an adlayer of ZrCp on Al-terminated D023-ZrAl3(110), 2.45 nm² cell
functional: RPBE//rev-vdW-DF2
remark: not checked against measurements; a forced packing, past saturation
mean formation energy per adsorbate (4.9 per nm², against Zr(s), CH4(g) and H2(g)): 6.26 eV

an adlayer of atomic P on Rh(100), 1.16 nm² cell
functional: optB88-vdW//rev-vdW-DF2
remark: a forced packing, past saturation
mean formation energy per adsorbate (14.6 per nm², against PH3(g) and H2(g)): -1.21 eV
mean formation energy per adsorbate (16.3 per nm², against PH3(g) and H2(g)): -0.99 eV